DFT results

[r2SCAN+rVV10] P4/mmm BaNb4O6(001) on I41/amd Mo2N(001): work of separation = 3.23 J/m², shortest distance across = 2.10 Å, contact potential = -0.41 eV
[r2SCAN+rVV10] Pm-3m LaPb3(100) on R-3c Fe2O3(10-11): shortest distance across = 2.13 Å, interface dipole = -1.89 eV
[r2SCAN+rVV10] AgMg(110)–WB(110) (α-MoB structure) interface: work of separation = 2.41 J/m², work of adhesion (at most twice the metal's surface energy) = 2.18 J/m², contact angle = 0 degrees, spacing = 2.06 Å
[r2SCAN+rVV10] rhombohedral Sb(0001) on a fcc Pd(111) substrate: work of separation = 2.25 J/m², shortest distance across = 2.48 Å, contact potential = -1.27 eV